Computed values

gaseous neopentasilane (Si5H12), Si atom (bonded to 4 Si), isolated molecular species | PBEsol ΔSCF on r2SCAN+rVV10 geometries | Si 2p3/2 core ionization energy (vacuum-level reference, calibrated using one measured peak) 105.72 eV | Si 2p3/2 core-level shift with respect to Si bound to 4 H atoms in gaseous SiH4 -1.38 eV
clean Si(100)-p(2×2) surface with asymmetric dimers, surface Si atom (bonded to 3 Si, and to Hf of the adsorbate; 0.2 Å below the adsorbate-free surface's top heavy atom; one of 2 alike) beside intact adsorbed HfI4, areal coverage of 0.85 per square nanometer | HSE06 ΔSCF on r2SCAN+rVV10 geometries (remark: its lab check passed, but had no case like this) | Si 2p3/2 binding energy (referenced to the vacuum level of the adsorbate-free surface, calibrated to one measured line) 103.53 eV | Si 2p3/2 binding energy shift relative to the substrate peak -0.76 eV
bare C54-TiSi2(001), surface Si atom (bonded to 2 Si and 3 Ti, and to N of the adsorbate; 0.1 Å above the adsorbate-free surface's top heavy atom) beside intact adsorbed NH2, coverage 0.64 per nm² | PBEsol ΔSCF on r2SCAN+rVV10 geometries (remark: its lab check passed, but had no case like this; the thin slab distorts; the surface is metastable, as it has a lower form) | Si 2p3/2 core-level binding energy (CLBE, Fermi-level reference, aligned to one measured peak) 99.89 eV | Si 2p3/2 binding energy shift relative to the substrate peak 0.73 eV
adsorbate-free (111) surface of CoSi2 with Si/Co/Si as its top three atomic layers, Si atom (in SiH2; bonded to 2 H, and to Co and 2 Si of the surface) of reacted SiH2I2 (split into SiH2 (on Co and Si) and 2 × I (on Co and Si)), areal coverage of 0.91 per square nanometer | RPBE ΔSCF on r2SCAN+rVV10 geometries (remark: its lab check passed, but had no case like this; other products may be lower) | Si 2p3/2 core-level binding energy (CLBE, Fermi-level reference, aligned to one measured peak) 99.49 eV | Si 2p3/2 binding energy shift relative to the substrate peak 0.00 eV
Mo(110) (clean surface), Si atom (in SiH3; bonded to 3 H, and to 3 Mo of the surface) of the adsorbed product of the step SiH3(NiPr2) → SiH3* + NiPr2*, areal coverage of 0.89 per square nanometer | RPBE ΔSCF on r2SCAN+rVV10 geometries (remark: its lab check passed, but had no case like this; the product may have lower forms) | Si 2p3/2 core-level binding energy (CLBE, Fermi-level reference, aligned to one measured peak) 99.75 eV
SiO2 (amorphous, dried, strained and exposed Si, free OH: 1.4/nm²), Si atom (bonded to O and 3 C) of intact adsorbed SiMe3(OEt), areal coverage of 0.69 per square nanometer | HSE06 ΔSCF on r2SCAN+rVV10 geometries (remark: its lab check passed, but had no case like this; one small patch, and a learned potential made the glass; the surface is metastable, as it has a lower form) | Si 2p3/2 binding energy (referenced to the vacuum level of the adsorbate-free surface, calibrated to one measured line) 107.58 eV | Si 2p3/2 binding energy shift relative to the substrate peak -1.27 eV
Ir(111) slab with a p(2×2) array of O adatoms in threefold fcc positions (¼ monolayer), Si atom (in HISi; bonded to H and I, and to O and Ir of the surface) of reacted SiH2I2 (split into HISi (on Ir and O), OH (with O from the slab, with no bond to the surface) and I (on Ir)), areal coverage of 0.98 per square nanometer | r2SCAN ΔSCF on r2SCAN+rVV10 geometries (remark: its lab check passed, but had no case like this; other products may be lower) | Si 2p3/2 core-level binding energy (CLBE, Fermi-level reference, aligned to one measured peak) 100.35 eV
Si0.5Ge0.5(100)-(2×1):Cl with one Cl per dimer atom | PBEsol ΔSCF on r2SCAN+rVV10 geometries (remark: one random arrangement of the alloy) | Si 2p3/2 core-level binding energy of an interior atom about 6 Å below the surface (relative to vacuum, calibrated against one experimental peak) 105.36 eV